Simulation summary

unmodified cobalt (0001), ordered monolayer of the phosphonic acid C6H7O3P (R-PO(OH)2 → RPO3* + H2, R = phenyl), areal density 3.81 nm⁻², 2-molecule supercell; r²SCAN+rVV10 on rev-vdW-DF2 geometries (remark: this kind of calculation missed its lab check; such changes were mostly too negative); work function change upon coating: -1.41 eV
bare Cu(111) slab, reaction Ru(tmm)(CO)3 → Ru(tmm)(CO)2* + CO* (Ru(tmm)(CO)3 = tricarbonyl(trimethylenemethane)ruthenium) at a full inhibitor layer of butylamine (bound by BuNH2 → C4H10N* + ½ H2; 6.1 per nm²), less one molecule per cell,, surface cell area 1.48 nm², p = 10 Pa; transition-state theory on r²SCAN+rVV10 (remark: not checked against measurements; an unconfirmed saddle; with estimated vibrations); activation energy for reaction out of the adsorbed state from the Arrhenius equation at 250 °C: 2.41 eV; log10 of the prefactor of the reaction from the adsorbed state in s⁻¹ at 250 °C: 13.0; log10 k_fwd (k_fwd in s⁻¹, adsorbed reactant) at 250 °C: -10.2; base-10 logarithm of the reverse rate coefficient in s⁻¹ at 250 °C: 12.4; log10(r_fwd / s⁻¹) per site at 250 °C, reverse reaction neglected: -19.5
amorphous InGaZnO4 of low density (4.75 g/cm³), O atom (bonded to 1 Ga and 2 Zn; to 2 Ga and 2 Zn without the defect; 2.74 Å from the defect) at an O vacancy holding two H (charge +2; as one H on metal and a hydroxyl; the missing O was bonded to 1 In, 1 Ga and 1 Zn; nearest metals Ga at 1.8 Å, In at 2.1 Å, Zn at 2.6 Å, Ga at 3.1 Å and Zn at 3.8 Å); DFT-r2SCAN (remark: not checked against measurements; a learned potential made the glass; without the cell's charged background, about 0.2 eV higher per unit of positive charge; with the core hole its sign may differ); initial-state ΔBE(O 1s) vs. the O mean in the defect-free film: 0.11 eV; initial-state O 1s core-level shift (CLS) from the same atom's binding energy in the pristine structure: 0.04 eV
gas-phase reaction Al(hmds)3 → Al(hmds)2 + hmds, hmds: bis(trimethylsilyl)amido; PBE0-D3(BJ) (remark: not checked against measurements); bond dissociation enthalpy, ΔH_298: 458.6 kJ/mol; ΔrS(298 K, 1 bar): 286 J/(mol K)
aqueous cleavage of the Ge-F bond of [GeF5-F]²⁻ by acid hydrolysis with H3O⁺, extra explicit H2O: 3, etchant: 1 mol/L, mechanism: dissociative; B3LYP-D4/C-PCM (remark: this method missed its lab check); ΔG(lower → upper point) at T = 25 °C using the barrier-determining pair from ωB97M-V: 67.4 kJ/mol
NH2/NH-terminated amorphous Si3N4 (4.3 NH2/nm², 4.3 NH/nm²), reaction [C2H3O2]* + Ru(C6H6)(chd) → [C2H3O2]Ru(C6H6)* + chd (Ru(C6H6)(chd) = (benzene)(1,3-cyclohexadiene)ruthenium) at a full inhibitor layer of acetic acid (bound by AcOH + NH2* → C2H3O2* + NH3; 4.3 per nm²), less one molecule per cell,, surface cell area 1.16 nm², p = 10 Pa; transition-state theory on optB88-vdW//r²SCAN+rVV10 (remark: not checked against measurements; from a constrained structure, not a true saddle; its edge-sharing tetrahedra may be unusually reactive; one patch of a glass that a learned potential made; the slab has a lower form; the true top may be higher; with estimated vibrations); common logarithm of the net per-site reaction rate in s⁻¹ at 150 °C, competition from other reactions ignored: -22.5; common logarithm of the net per-site reaction rate in s⁻¹ at 250 °C, competition from other reactions ignored: -18.1; common logarithm of the net per-site reaction rate in s⁻¹ at 350 °C, competition from other reactions ignored: -15.2
bare Ru(0001) slab, reaction Hf(NMe2)4 → C8H23HfN4* + H* (by C-H scission; Hf(NMe2)4 = tetrakis(dimethylamido)hafnium) at a full inhibitor layer of benzotriazole (bound by benzotriazole → C6H5N3*; 1.9 per nm²), surface cell area 1.57 nm², p = 10 Pa; transition-state theory on rev-vdW-DF2//r²SCAN+rVV10 (remark: not checked against measurements; assumes that the H is carried off; with estimated vibrations); common logarithm of the net per-site reaction rate in s⁻¹ at 150 °C, competition from other reactions ignored: -1.5; common logarithm of the net per-site reaction rate in s⁻¹ at 250 °C, competition from other reactions ignored: -2.5; common logarithm of the net per-site reaction rate in s⁻¹ at 350 °C, competition from other reactions ignored: -3.2
Sn(NMe2)4 adsorbed on α-quartz SiO2(0001) with 9.7 geminal silanols per nm², molecular adsorption, coverage 0.70 nm⁻²; r²SCAN+rVV10 (remark: at best metastable, as a reacted form is lower in r2SCAN+rVV10); q_ads (Bader, net): 0.17 e; change in vacuum level on adsorption: -1.05 eV
a-HfO2 with an OH site density of 6.7 sites/nm², reaction [I]* + Hf(NMe2)4 → NMe2* + [I]Hf(NMe2)3 (Hf(NMe2)4 = tetrakis(dimethylamido)hafnium) at a full inhibitor layer of iodoethane (bound by EtI → C2H5* + I*; 1.7 per nm²), less one molecule per cell,, supercell area of 1.19 nm²; ωB97M-V//r²SCAN+rVV10 (remark: not checked against measurements; in the adsorbed product the ligand only bridges to the surface; one patch of a glass that a learned potential made; other bonds change too); reaction energy from the separated reactants to the adsorbed products: -2.22 eV
Ru at the Σ11 (332) symmetric tilt grain boundary about [1-10] in bcc Mo, site of lowest segregation energy, one solute atom per 0.93 nm²; DFT-r2SCAN; closest Ru-Mo separation at the solute atom: 2.52 Å; Bader charge of the Ru solute: -0.94 e; atomic volume of the Ru solute (Voronoi): 15.3 Å3
a-Al2O3 with an OH site density of 7.2 sites/nm², reaction O-H* + MoCl5 → O-MoCl4* + HCl at a full inhibitor layer of acetylacetone (enol) (bound by Hacac + OH* → C5H7O2* + H2O; 3.6 per nm²), surface cell area 1.11 nm², p = 10 Pa; transition-state theory on rev-vdW-DF2//r²SCAN+rVV10 (remark: not checked against measurements; a surface atom is drawn up, over an unknown barrier; an unconfirmed saddle; one patch of a glass that a learned potential made; the adsorbed precursor is ionized, so this holds only at about one per cell; the slab has a lower form; with estimated vibrations); common logarithm of the net per-site reaction rate in s⁻¹ at 250 °C, competition from other reactions ignored: -13.9; common logarithm of the net per-site reaction rate in s⁻¹ at 400 °C, competition from other reactions ignored: -11.3; common logarithm of the net per-site reaction rate in s⁻¹ at 550 °C, competition from other reactions ignored: -9.7
the reaction H2O* + O* → 2 OH* on Rh(211); r²SCAN+rVV10//rev-vdW-DF2 (remark: not checked against measurements; the slab's lower magnetic state isn't used); ΔE_rxn (species adsorbed separately): -0.72 eV